Simulation summary

- Gd3BO3S3 in P-1: DFT-r2SCAN net spin moment 0.0 μB per atom
- AlLaTe2 in Pm, calculated at 600 K: r2SCAN+rVV10 lattice thermal conductivity along the a axis 2.4 W/(m·K), phonon thermal conductivity along b 2.5 W/(m·K), κ_lat (c axis) 2.2 W/(m·K)
- RhSi3P3 in P2_1: DFT-r2SCAN total-energy difference E(nonpolar reference) − E(polar) 388 meV atom⁻¹
- V8C7 in P4_332, calculated at 300 K: DFT-r2SCAN 3rd-order/2nd-order force ratio in percent for thermal displacements with classical statistics 11, four-phonon percentage of the total scattering rate of heat-carrying phonons 1
- SrTi(PO4)2 in C2/c: DFT-r2SCAN pressure derivative of the highest mode frequency 5.2 cm-1/GPa, Grueneisen coefficient of the highest-lying vibrational mode 0.29, lowest mode Grüneisen constant from 50 cm-1 upwards -0.25, volumetric elastic modulus 67 GPa
- CaBe2As2 in P-3m1: r2SCAN+SOC (remark: The undoped crystal's own electrons and holes change the coefficient by 10 μV/K or more up to 10¹⁸ per cm³ at 900 K, and the second set's often at heavier doping and lower temperature too. Those values hang on the gap, and on giving electrons and holes the same relaxation time. r2SCAN usually makes a gap too narrow. HSE06 gives these bands a gap of 1.14 eV) intrinsic conductivity normalised by the relaxation time τ at 600 K 0.0020 ×10¹⁸ per Ω m s, intrinsic conductivity normalised by the relaxation time τ at 900 K 0.059 ×10¹⁸ per Ω m s
- TaSb3S8 in R-3m, calculated at 300 K: r2SCAN+rVV10 ω at 50% κ_ph accumulation 34 cm^-1, ω at 90% κ_ph accumulation 96 cm^-1
- Al2TeSe4 in I4/m: r2SCAN+rVV10 rms vibrational amplitude of aluminum along a single axis at T = 0 K 0.054 Å, rms vibrational amplitude of tellurium along a single axis at T = 0 K 0.042 Å, rms vibrational amplitude of selenium along a single axis at T = 0 K 0.044 Å
- Ta2Mg3O8 in Cmce, calculated at 300 K: DFT-r2SCAN a-axis κ_ph within one 100 nm crystallite 5.3 W/(m·K), phonon thermal conductivity in the b direction inside one 100 nm grain 3.9 W/(m·K), c-axis lattice thermal conductivity of a single 100 nm grain 5.0 W/(m·K)
- orthorhombic vanadium(III) phosphate in Cmcm: r2SCAN+U (remark: without LO-TO splitting) highest optical phonon frequency at Γ 1138 cm^-1
- orthorhombic vanadium(V) oxide in Pmmn, calculated at 600 K: r2SCAN+rVV10 lattice thermal conductivity along the a axis 5.7 W/(m·K), phonon thermal conductivity along b 3.2 W/(m·K), κ_lat (c axis) 2.1 W/(m·K)
- SnBa4P4 in P4_2/nmc, calculated at 600 K: r2SCAN+rVV10 3rd-order/2nd-order force ratio in percent for thermal displacements with classical statistics 29, four-phonon percentage of the total scattering rate of heat-carrying phonons 15, percentage contribution of tunneling to thermal conductivity 19